formula	space group	case	theory	remark	result
α-cristobalite SiO2(101) surface with a single-silanol density of 4.9 nm⁻²	-	reaction O-H* + Ru(EtCp)2 → O-Ru(EtCp)* + EtCpH (Ru(EtCp)2 = bis(ethylcyclopentadienyl)ruthenium) at a full inhibitor layer of (dimethylamino)trimethylsilane (bound by SiMe3(NMe2) + H* → SiC3H9* + C2H7N; 2.5 per nm²), less one molecule per cell,, 1.63 nm² supercell	r²SCAN+rVV10	not checked against measurements	ΔE_r for forming the adsorbed products from the non-interacting reactants 0.66 eV
otherwise H-passivated 4H-SiC(11-20)	-	reaction PH2* → PH* + H* (decomposition of an adsorbed fragment; the group's H moves to a surface C atom that is bonded to its site) at two bonded surface atoms (Si-PH2 and bare C), 1.07 nm² surface cell	ωB97M-V//r²SCAN+rVV10 with a CCSD(T) cluster correction	not checked against measurements	reaction energy -0.95 eV
gas-phase electron–GeBrI3 collision process yielding the GeBrI2⁺ fragment ion, a neutral I atom and 2 free electrons	-	-	CCSD(T)//ωB97X-D3(BJ)	not checked against measurements	thermodynamic threshold (T = 0 K) 10.00 eV
HfO2:Ca (Pca2₁, 3.12% cation-site substitution, 1.56% of O sites vacant for charge balance)	-	(111) thin film, in-plane biaxial strain -2%, one Hf31CaO63 quasirandom supercell, homogeneous ferroelectric switching with the path passing through the tetragonal polymorph	HSE06 on r²SCAN+rVV10 geometries	not checked against measurements; the tetragonal structure is no minimum here, so the path may pass by others	polarization reversal barrier 48.0 meV per formula unit
indium zinc oxide (amorphous, 1 In per 5 Zn)	-	Zn atom (neighbours O at 1.89, 1.92 and 1.96 Å; nearest metal Zn at 2.75 Å; 1.67 Å from the defect) at an O vacancy (charge +1; the missing O was bonded to 1 In and 3 Zn; nearest metals Zn at 1.3 Å, Zn at 1.7 Å, Zn at 2.3 Å, In at 2.6 Å and Zn at 3.3 Å)	DFT-r2SCAN	not checked against measurements; a learned potential made the glass; it may ionize in a larger cell; the isotropic part lacks core polarization; this form is never the stable one in HSE06	a_iso(⁶⁷Zn) 187 MHz; smallest-magnitude principal component of the zinc-67 hyperfine interaction 177 MHz; ⁶⁷Zn hyperfine coupling A_yy (intermediate-magnitude principal value) 178 MHz; largest-magnitude ⁶⁷Zn A-tensor principal component 207 MHz
amorphous In-Ga-Zn oxide (In:Ga:Zn = 10:1:1)	-	O atom (bonded to 3 In; 3.26 Å from the defect) at interstitial H (charge -1; as a hydroxyl; nearest metals Ga at 2.4 Å, In at 2.8 Å, In at 3.0 Å, In at 3.1 Å and In at 3.1 Å)	DFT-r2SCAN	not checked against measurements; a learned potential made the glass; metals trap two of the electrons, and in HSE06 such forms are almost never as stable as charge +1; includes a lasting rearrangement of the glass; without the cell's charged background, about 0.2 eV higher per unit of positive charge; with the core hole its sign may differ	O 1s XPS binding energy shift (initial-state approximation) referenced to the mean of all O sites in the defect-free film -0.01 eV; initial-state oxygen 1s core-electron binding energy minus that of the same atom without the defect -0.03 eV
Si	-	pair made of a substitutional sulfur impurity and interstitial nitrogen, total magnetization (μB): 0 for q = +1, 1 for q = 0	DFT-HSE06	depends on the cell's size; such values missed their lab check	reorganisation energy λ for q = +1, starting at the q = 0 equilibrium geometry 0.03 eV; Huang–Rhys S of the final charge state +1 after a vertical transition at the geometry of charge state 0 0.99; effective vibrational energy ħΩ of the charge +1 state along the +1/0 configuration coordinate 28 meV; reorganisation energy λ for q = 0, starting at the q = +1 equilibrium geometry 0.02 eV; Huang–Rhys S of the final charge state 0 after a vertical transition at the geometry of charge state +1 0.88; effective vibrational energy ħΩ of the charge 0 state along the +1/0 configuration coordinate 26 meV
Al adlayer on the Pt(111) surface	-	surface cell area 1.29 nm²	rev-vdW-DF2	not checked against measurements	E_f per adsorbate at 14.8 nm⁻² (average, referenced to bulk Al) -1.07 eV; E_f per adsorbate at 15.5 nm⁻² (average, referenced to bulk Al) -0.94 eV
isolated neutral Ge–Lu atom pair	-	most stable electronic state found, E = 0 for the dissociated atoms	scalar-relativistic CCSD(T)	not checked against measurements	V(r = 1 Å) 174.1 eV; V(r = 1.1 Å) 110.6 eV; V(r = 1.2 Å) 70.67 eV; V(r = 1.3 Å) 45.38 eV; V(r = 1.4 Å) 29.23 eV; V(r = 1.5 Å) 18.79 eV
a-In2O3	-	In atom (bonded to 5 O at 2.07 to 2.19 Å), quenched structure 2, no defects	DFT-r2SCAN	such values missed their lab check, which had only other elements; a learned potential made the glass	nuclear quadrupole interaction constant C_Q(¹¹⁵In) 176 MHz; electric field gradient asymmetry parameter 0.05
bare W(110) slab	-	reaction [C5H7O2]* + Mo(NtBu)2(NMe2)2 → NMe2* + [C5H7O2]Mo(NtBu)2(NMe2)* (Mo(NtBu)2(NMe2)2 = bis(tert-butylimido)bis(dimethylamido)molybdenum) at a full inhibitor layer of acetylacetone (enol) (bound by Hacac → C5H7O2* + ½ H2; 2.7 per nm²), 1.48 nm² surface unit cell, gas-phase pressure of 10 Pa	transition-state theory on rev-vdW-DF2//r²SCAN+rVV10	not checked against measurements; a higher saddle may lie on the way; the product can fall back, so it assumes a further step that takes 1 s; with estimated vibrations	log10 of net reaction events per site per second at 150 °C, disregarding competing reactions -44.8; log10 of net reaction events per site per second at 250 °C, disregarding competing reactions -38.3; log10 of net reaction events per site per second at 350 °C, disregarding competing reactions -35.2
dissociative electron capture by gaseous Ti(SiH3)Cl3 to form the TiCl3⁻ anion and neutral SiH3	-	-	CCSD(T)//ωB97X-D3(BJ)	not checked against measurements; some of this molecule's thresholds have a large triples correction	thermodynamic threshold (T = 0 K) -0.14 eV
coherent epitaxial Ag film on Zn(0001)	-	-	r²SCAN+rVV10	this method missed its lab check on wetting	ΔE per atom for adding monolayer 1 from unstrained bulk metal (< 0 for wetting) 0.49 eV; formation energy per atom of monolayer 2 relative to the unstrained bulk metal 0.40 eV; formation energy per atom of monolayer 3 relative to the unstrained bulk metal 0.34 eV; excess surface energy of the monolayer-covered substrate over the bare substrate, bulk-metal reference 1.35 J m-2; mean adatom binding energy in the first ML, gas-phase atom reference (positive = bound) 2.68 eV; energy change per atom on swapping the first monolayer with the substrate's outermost layer -0.12 eV
a-Si3N4 with an areal density of 4.3 per nm² for NH2 and 4.3 per nm² for NH	-	reaction N-H* + MoO2Cl2 → N-MoO2Cl* + HCl at a full inhibitor layer of pinacolborane (bound by HBpin + H* → BC6H12O2* + H2; 1.7 per nm²), 1.16 nm² supercell	HSE06-D3(BJ)//r²SCAN+rVV10	not checked against measurements; an unconfirmed saddle; its edge-sharing tetrahedra may be unusually reactive; one patch of a glass that a learned potential made; the slab has a lower form	E_TS − E(separated reactants) 0.31 eV; activation energy from the adsorbed state 1.39 eV
an isolated pair of neutral Ti and Te atoms	-	lowest electronic state found, the interaction energy over the bare nuclei's repulsion	scalar-relativistic r²SCAN	not checked against measurements; r2SCAN's free Ti atom has a configuration that isn't the lowest in CCSD(T)	Coulomb screening function at an internuclear distance of 1 Å 0.0105; Coulomb screening function at an internuclear distance of 1.1 Å 0.00780; Coulomb screening function at an internuclear distance of 1.2 Å 0.00560; Coulomb screening function at an internuclear distance of 1.3 Å 0.00403; Coulomb screening function at an internuclear distance of 1.4 Å 0.00288; Coulomb screening function at an internuclear distance of 1.5 Å 0.00203
the aqueous oxidation of the Si-H bond of Si(OH)F2-H by H2O2	-	3 further explicit waters, etchant at 1 mol/L, multistep oxidation	B3LYP-D4/C-PCM	this method missed its lab check	Gibbs free energy increase at 25 °C between the two points that define the ωB97M-V barrier 78.0 kJ/mol
a-HfO2 (6.7 OH/nm²)	-	HfCl4 adsorbed on a full inhibitor layer of ethanol (bound by EtOH + OH* → C2H5O* + H2O; 5.9 per nm²), less one molecule per cell,, 1.19 nm² supercell	r²SCAN+rVV10	not checked against measurements; it binds more strongly between the inhibitors; one patch of a glass that a learned potential made	energy change on adsorption of the intact molecule (negative if bound) -0.58 eV
amorphous In-Ga-Zn-O (In:Ga:Zn = 3:1:1)	-	O atom (of a hydroxyl; neighbours Ga at 2.15 Å (which has 5 O), In at 2.16 Å (5 O); H at 0.967 Å; 0.97 Å from the defect) at interstitial H (charge +1; as a hydroxyl; nearest metals Ga at 2.6 Å, In at 2.6 Å, In at 2.6 Å, In at 3.0 Å and Zn at 3.2 Å), 1 eV smearing, energy calibration from the experimental ZnO peak position	r²SCAN with a full core hole	such values missed their lab check; a learned potential made the glass	photon energy at which the O K-edge absorption cross section first reaches 0.25 Mb 532.61 eV; intensity-weighted mean energy of the O K-edge absorption (528–548 eV) 538.98 eV; energy position of peak 1 of 3 in the O K-edge X-ray absorption near-edge structure 534.9 eV; O K-edge absorption peak energy (2nd of 3 peaks) 536.3 eV; E_peak (O K-edge absorption, peak 3 of 3) 540.5 eV
gas-phase bond fission of CHClBr2 yielding CHBr2 + Cl	-	-	B2GP-PLYP-D3(BJ)//ωB97X-D3(BJ)	not checked against measurements	D_0 3.11 eV
monoclinic HfZrO4	Pc	pair made of silicon substituting for hafnium and interstitial hydrogen, polar orthorhombic phase, Hf and Zr in alternate (001) planes, charge +1, C1 symmetry, local vibrational mode: the highest of 2, mainly a stretch of O-H	DFT-r2SCAN	the structure may be metastable in r2SCAN	harmonic vibrational frequency 3516 cm-1; harmonic wavenumber with deuterium substituted for the hydrogen atom of the defect 2556 cm-1; ω_harm (¹⁶O→¹⁸O, one O at 0.98 Å from defect H) 3505 cm-1
aqueous cleavage of the Ga-O bond of Ga(OH)2(H2O)-OZn(OH)(H2O)2 (a cluster model of an oxide of In, Ga, Zn or Sn, such as IGZO or ITO) by OH⁻	-	with 3 extra water molecules treated explicitly, 1 mol L⁻¹ etchant, via hydrolysis	LC-ωPBE-D3(BJ)/SMD//B3LYP-D4	this method missed its lab check; includes the metal's uptake of water; the metal may hold too few waters; forms with a further bridge, which can be much lower, were left out	relative Gibbs energy of the pre-reactive complex (25 °C, separated reactants as zero) -24.9 kJ/mol; free energy change from the separate reactants to the Ga-O bond-breaking transition state at 25 °C 15.1 kJ/mol; ΔG of the product complex vs. separated reactants (25 °C) -14.2 kJ/mol
third transition state in the aqueous cleavage of the B-O bond of B(OH)2-OSi(OH)3 (a cluster model of borosilicate glass) by H3PO4 with H3O⁺	-	3 further explicit waters, etchant at 1 mol/L, its parts already together, associative path; at this point: B-O breaks	ωB97M-V/SMD//B3LYP-D4	-	B-O Wiberg bond order (bond to the leaving group) 0.34; IAO partial charge of the central B 0.91 e; intrinsic atomic orbital (IAO) charge of the departing oxygen -0.81 e
hydrogen transfer from adsorbed CH2OH to the Si-terminated (10-11) surface of hexagonal MoSi2 to form adsorbed HCHO	-	-	harmonic transition-state theory on optB88-vdW//rev-vdW-DF2	the same calculation in rev-vdW-DF2 missed its lab check on barriers; the surface itself rearranges	log10 of the forward rate constant in s⁻¹ at 200 °C 6.6; log10 of the forward rate constant in s⁻¹ at 300 °C 7.8; log10 of the forward rate constant in s⁻¹ at 400 °C 8.6
aqueous [CoCl5(OH)]³⁻	-	octahedral, singlet	B3LYP-D4/C-PCM with 12 explicit outer waters	a closed shell was kept, though an open one is lower; a species often fell apart among outer waters	Co–Cl bond length (avg.) 2.329 Å; d_avg(Co–OH) 1.909 Å; total number of HBs donated to the outer solvating waters 0.00; number of solute–outer water hydrogen bonds with the solute as acceptor 10
gas-phase ion-pair formation e⁻ + nPrSH → CH3CH2CH2S⁺ (rearranged) + H⁻ + e⁻	-	parent molecule: 1-propanethiol	CCSD(T)//ωB97X-D3(BJ)	not checked against measurements	thermodynamic threshold (T = 0 K) 9.91 eV
isolated neutral Zr–Bi atom pair	-	lowest electronic state found, positive when Bi carries the partial positive charge	scalar-relativistic r²SCAN	-	dipole moment function μ(R) at R = 1.4 Å -1.60 D; dipole moment function μ(R) at R = 1.5 Å -1.61 D; dipole moment function μ(R) at R = 1.6 Å -1.42 D; dipole moment function μ(R) at R = 1.8 Å -2.06 D; dipole moment function μ(R) at R = 2 Å -2.88 D; dipole moment function μ(R) at R = 2.2 Å -3.86 D
third transition state in the aqueous cleavage of the Ti-N bond of Ti(OH)3-NH2 (a cluster model of the oxidised surface of a nitride of Ti) by HF2⁻	-	3 further explicit waters, etchant at 1 mol/L, a path on which the metal first binds the new group; at this point: Ti-N breaks	ωB97M-V/SMD//B3LYP-D4	-	Ti-N Wiberg bond order (bond to the leaving group) 0.05; IAO partial charge of the central Ti 1.45 e; intrinsic atomic orbital (IAO) charge of the departing nitrogen -0.86 e
the reactant complex of the gas-phase ligand exchange WO2Cl2 + AlH3 → WH(O)2Cl + AlH2Cl	-	singlet	ωB97X-D3(BJ)	-	r_Al–Cl (bond formed during the reaction) 4.14 Å; Mayer bond order of the new Al–Cl bond made by the reaction 0.00
beta-Ga2O3	C2/m	Cr on Ga's site, charge 0, spin 3/2, on the Ga site with 6 O at a mean 2.00 Å, about Cs symmetry, nucleus: Ga with 4 O at 1.83 to 1.87 Å, 3.34 Å from the atom with the most spin, mean of 2 alike	DFT-HSE06	-	C_Q(⁶⁹Ga) 15.4 MHz; asymmetry parameter η 0.58; Voronoi atomic spin population ρ 0.002 electrons; atomic s spin population ρ_s (PAW sphere) 0.001 electrons; PAW-sphere p spin population of the atom 0.001 electrons
PH2* dissociation to PH* + H* on the CoAl(110) surface exposing both Al and Co	-	-	r²SCAN+rVV10//rev-vdW-DF2	the same calculation in rev-vdW-DF2 missed its lab check; the slab's lower magnetic state isn't used	E_a from the adsorbed reactant 0.32 eV
gas-phase ion-pair formation e⁻ + GaEtCl2 → GaEtCl⁺ + Cl⁻ + e⁻	-	-	B2GP-PLYP-D3(BJ)//ωB97X-D3(BJ)	not checked against measurements	thermodynamic threshold (T = 0 K) 7.65 eV
NH* adlayer on ε-TaN(10-11) (N termination)	-	surface cell area 1.12 nm²	rev-vdW-DF2	the surface itself rearranges	work function Φ at 12.5 nm⁻² 3.74 eV; average Bader charge per adsorbate at a coverage of 12.5 nm⁻² -0.80 e